Computed values

With r2SCAN+U, we obtain for Ga7Ti8SbF48 [P-1] a shear modulus of 30 GPa and a tensile modulus of 67 GPa.
Calculations on cubic Hf2Ni3Al5 [#225] with DFT-r2SCAN yield a shear modulus of 64 GPa and a tensile modulus of 167 GPa.
Calculations on rhombohedral CsGa7 [#166] with DFT-r2SCAN yield a shear modulus of 25 GPa and a tensile modulus of 64 GPa.
Calculations on Ga4BiAs3 [P-43m] with r2SCAN+rVV10 yield a shear modulus of 39 GPa and a tensile modulus of 98 GPa.
With DFT-r2SCAN, we obtain for cubic DyCu4Hg [#216] a shear modulus of 53 GPa and a tensile modulus of 140 GPa.
With r2SCAN+rVV10, we obtain for orthorhombic CuIn3As2Se2 [#35] a shear modulus of 25 GPa and a tensile modulus of 65 GPa.
With r2SCAN+rVV10, we obtain for rhombohedral ordered In0.5Ga0.5Se0.5S0.5 [#160] a shear modulus of 19 GPa and a tensile modulus of 48 GPa.
Calculations on rhombohedral CrSn24Ge7Te32 [#160] with r2SCAN+rVV10 yield a shear modulus of 22 GPa and a tensile modulus of 56 GPa.